Calculations on a carbon substitutional on nitrogen (C<sub>N</sub>) (next to 6 Sc) in Sc<sub>3</sub>InN<sub>4</sub> (scandium indium nitride) (space group Pm-3m, No. 221) (with 6.25% carbon) with DFT (PBEsol) yield a lattice parameter a of 4.532 Å, a ⟨d<sub>NN</sub>⟩ (dopant site, 6-fold coordination) of 2.277 Å and a change in average atomic volume of 0.514 %.